Computed values

[r2SCAN meta-GGA] orthorhombic RbGd₂CuS₄(100) [No. 63], RbGd₂CuS₄-terminated, with RbGd₂CuS₄ beneath, from the bulk band edges: ionization potential (IP) = 4.3 eV
[r2SCAN+rVV10 with HSE06 band edges] orthorhombic InAsS₃ [No. 62], point defect As_In, under the most favorable growth conditions for the defect (remark: further charges may be stable): ΔH_f (E_F = E_VBM + E_g/2) = -0.02 eV
[r2SCAN with HSE06 band edges] BiInO3 [Pna21], In on Bi's site (remark: further charges may be stable): FWHM at 300 K of the luminescence from hole capture by a centre of charge -2 = 0.60 eV
[r2SCAN with HSE06 band edges] triclinic Hf₂ON₂ [No. 1], point defect Fe_Hf, on the 1a site, fractional coordinates 0.04, 0.25, 0.78 (remark: further charges may be stable): zero-phonon transition energy for hole capture by the q = -2 defect = 1.87 eV, lattice relaxation energy for hole capture by the -2 charge state = 0.76 eV, average phonon energy ⟨ħω⟩ for hole trapping at a defect of charge -2 = 46 meV, lower bound on the Huang–Rhys factor S for hole capture in charge state -2 = 16.7, classical activation barrier to radiationless hole capture at a centre of charge -2 = 0.40 eV, photoluminescence peak energy for radiative recombination of a valence-band hole with the defect in charge state -2 = 1.11 eV